A (11-20) slab of Cu6Zn (space group #148) (10.1 Å film) was studied in DFT (LDA), where its electron work function equals 4.8 eV.
A (100) film of Ni2InSn2 (about 9 Å thick ({100} on the underlying tetragonal axes), with Si for the outermost Sn) was studied in WC, where its electron work function equals 4.5 eV.
A (11-20) slab of YHfN2 (space group #166) (9.8 Å film) was studied in r²SCAN+SOC, where its electron work function equals 2.8 eV.
The (001) surface of UPt (space group Cmcm) (7.9 Å film) was studied in DFT-PBEsol, where its electron work function equals 3.8 eV.
Within PBEsol+U, a (100)-oriented film of LaSnO (about 10 Å thick (on the ordered crystal's own axes), with Gd for the outermost La) is found to have an electron work function of 3.2 eV.
Within hybrid DFT (HSE06), a (101) slab of CaCu8As4 (space group #87) (7.1 Å film) is found to have an electron work function of 4.9 eV.
A (001) slab of BaNiSi (space group #64) (7.5 Å film) was studied in r²SCAN+rVV10, where its electron work function equals 4.0 eV.
Within DFT-PBEsol, a (110) film of Ti5Ru3 (about 9 Å thick) is found to have an electron work function of 4.4 eV.